DFT results

At the DFT-r2SCAN level, a (01-15)-oriented surface of AlCa2Pd3 (R-3m) shows a specific surface energy of 1.13 J/m2.